DFT results

clean Cu(111) surface, HfCl4 adsorbed on a full inhibitor layer of trichloro(propyl)silane (bound by Si(nPr)Cl3 → SiC3H7Cl2* + Cl*; 2.0 per nm²), less one molecule per cell,, 1.48 nm² periodic slab model; r2SCAN+rVV10; shortest distance from the molecule's Cl to the surface's Cu: 2.41 Å; shortest distance from the molecule's Hf to the surface's Cu: 2.92 Å; closest Hf···Cl contact, Hf of the molecule to Cl of an inhibitor: 2.47 Å; height of the precursor's Hf relative to the undisturbed layer's topmost non-H atom: -1.6 Å; total Bader charge of the adsorbed molecule: -0.09 e